DFT results

orthorhombic Ti4CN3 (space group Pmmm), cell parameters taken from Zr4CN3; r2SCAN+SOC; density of electronic states g(E) within roughly 0.2 eV on either side of the Fermi level 0.546 states/eV per atom
rhombohedral Pd2CuSn4 (space group R-3m); HSE06; ΔEf -0.4 eV per atom
orthorhombic Y2Ir2In (space group Immm), ε_biax = -1.5% in the (100) plane; optB88-vdW; computed band-gap energy 0.0 eV
TiMnRhSi (space group F-43m); HSE06; C44 149.3 GPa; ν (Hill average) 0.242; isotropic aggregate VP 7.552 km s⁻¹; polycrystalline transverse sound velocity 4.404 km s⁻¹; Debye temperature derived from elastic moduli 627.3 K
orthorhombic ordered Mg0.25Cd0.25Zn0.5O (space group Cmmm), +2.25% [010]/[001] shear strain; r2SCAN; ΔE vs. the undeformed cell 0.301 meV per atom; τ 0.670 GPa
trigonal In5AlP4As2 (space group P3m1), ε_biax = +2.4% in the (0001) plane; HSE06; lattice constant a 4.264 Å; unit-cell parameter c 20.27 Å; density ρ 4.552 g/cc; mean distance to the closest neighbouring atom 2.545 Å; min. As–1NN distance 2.567 Å; distance from arsenic to the furthest atom in its first coordination sphere 2.660 Å
Ca2Al2Se5 (space group P-3m1); LDA; ΔEf -1.3 eV per atom
WC-type MoN (space group P-6m2); r2SCAN (remark: without LO-TO splitting); highest-frequency Γ mode without LO–TO splitting 504 cm^-1
HfPtAgCu (space group I-4m2); PET-MAD-S 1.6 (machine-learned potential); C44 78.37 GPa; ν (Hill average) 0.357; isotropic aggregate VP 4.020 km s⁻¹; polycrystalline transverse sound velocity 1.895 km s⁻¹; Debye temperature derived from elastic moduli 252.7 K
monoclinic ordered Sn0.4Ge0.6S0.4Te0.6 (space group Cm), uniaxial strain ε = -1% along [100]; r2SCAN; mean atomic volume 27 Å3/atom
Ta6NiPt3 (space group Amm2), -0.75% biaxial strain in the (100) plane; HSE06; mean atomic volume 16 Å3/atom
monoclinic Cd2MgBeS2Se2 (space group Pm); optB88-vdW (remark: doubtful: it includes the strain energy of another functional's geometry); ΔEf -0.9 eV per atom
trigonal GeSn2 (space group P3m1), uniaxial strain ε = +4.5% along [0001]; HSE06; computed band-gap energy 0.0 eV
VW2 (space group P-3m1); TASK; computed band-gap energy 0.0 eV
tetragonal AgCu8 (space group I4/mmm); PET-OMAD-S (machine-learned potential); incompressibility 147 GPa
Si5C (space group I-4m2); GFN1-xTB (tight binding); density of electronic states g(E) within roughly 0.2 eV on either side of the Fermi level 0.065 states/eV per atom